Simulation summary

Formula; Case; Method; Remark; Result
SiO2 on Si0.5Ge0.5(001) coherently strained to Si; Si dangling bond (backed by two Si and one Ge, a centre of the Pb family) with added OH near the interface, 0.9 Å from interface 1 on the Si0.5Ge0.5 side; DFT-r2SCAN; "one site in one model; the site was built around H, so may be tight; a lower structure may be missing; includes a wider rearrangement of the stack; not checked against measurements"; "passivation reaction energy (negative if exothermic) exchanging atoms with O2 molecules and H2 molecules (Fermi level at mid-gap of Si0.5Ge0.5) -4.37 eV; passivation reaction energy (negative if exothermic) from H2O, releasing 1/2 H2 (Fermi level at mid-gap of Si0.5Ge0.5) -1.88 eV"
Si dangling bond (backed by two O and one Si) with added OH near the interface of SiO2 on Si(111); 1.4 Å deep in a-SiO2, measured from interface 1; HISS; "one site in one model; the site was built around H, so may be tight; a lower structure may be missing; not checked against measurements"; "passivation reaction energy (negative if exothermic) exchanging atoms with O2 molecules and H2 molecules (Fermi level at mid-gap of Si) -5.47 eV; passivation reaction energy (negative if exothermic) from H2O, releasing 1/2 H2 (Fermi level at mid-gap of Si) -2.71 eV"
a Si dangling bond (backed by two C and one N) with added OH near the interface of nitrided SiO2 on 4H-SiC(11-20); 0.7 Å into the 4H-SiC from interface 1; HISS; "one site in one model; the site was built around H, so may be tight; a lower structure may be missing; its depth differs with its charge; not checked against measurements"; "passivation reaction energy (negative if exothermic) exchanging atoms with O2 molecules and H2 molecules (Fermi level at mid-gap of 4H-SiC) -5.39 eV; passivation reaction energy (negative if exothermic) from H2O, releasing 1/2 H2 (Fermi level at mid-gap of 4H-SiC) -2.63 eV"
Ge dangling bond (backed by two Ge and one Si) with added OH near the interface of SiO2 on relaxed Si0.25Ge0.75(001); 0.5 Å from interface 2 on the Si0.25Ge0.75 side; HISS; "one site in one model; the site was built around H, so may be tight; a lower structure may be missing; not checked against measurements"; "passivation reaction energy (negative if exothermic) exchanging atoms with O2 molecules and H2 molecules (Fermi level at mid-gap of Si0.25Ge0.75) -3.32 eV; passivation reaction energy (negative if exothermic) from H2O, releasing 1/2 H2 (Fermi level at mid-gap of Si0.25Ge0.75) -0.56 eV"
Ga dangling bond (backed by three As) with added OH near the interface of Al2O3 on In0.5Ga0.5As(110); d = 1.1 Å into In0.5Ga0.5As, measured from interface 1 (Al2O3 on the upper (110) face of In0.5Ga0.5As); DFT-r2SCAN; "one site in one model; the site was built around H, so may be tight; a lower structure may be missing; the passivant also bonds to other atoms; not checked against measurements"; "passivation reaction energy (negative if exothermic) exchanging atoms with O2 molecules and H2 molecules (Fermi level at mid-gap of In0.5Ga0.5As) -3.66 eV; passivation reaction energy (negative if exothermic) from H2O, releasing 1/2 H2 (Fermi level at mid-gap of In0.5Ga0.5As) -1.18 eV"